Computed values

Sr2CrMoO6 (space group I4/m)
functional: r2SCAN+U
density ρ: 5.77 g/cm³
E_compound − E_competing phases: -8 meV/atom